| Compound | Symmetry | Case | Theory | Result |
|---|---|---|---|---|
| Ba3O9Ru2Zr | P6_3/mmc | Bi_{Ru}, 1 in 4 | DFT (r2SCAN) | a 5.848 Å; c-axis lattice parameter 14.84 Å; average distance from the impurity site to the 6 nearest atoms 2.230 Å; ΔV_atom/V_atom 5.578 % |
| gray tin (elemental tin) | - | Pb_{Sn}, 1 in 32 | DFT (r2SCAN) | a 6.579 Å; average distance from the impurity site to the 4 nearest atoms 2.901 Å; ΔV_atom/V_atom 0.532 % |
| Sn7Ge2Si5 | Imm2 | Al substituting for Sn (site 6 of 7), 1 in 14 | DFT (r2SCAN) | a 4.165 Å; lattice parameter b 4.238 Å; c-axis lattice parameter 42.95 Å; average distance from the impurity site to the 4 nearest atoms 2.575 Å; ΔV_atom/V_atom -1.335 % |
| Cu9PdRh2 | P4/mmm | Au_{Cu} (site 3 of 4), 1 in 36 | DFT (r2SCAN) | a 3.680 Å; c-axis lattice parameter 10.95 Å; average distance from the impurity site to the 12 nearest atoms 2.652 Å; ΔV_atom/V_atom 1.108 % |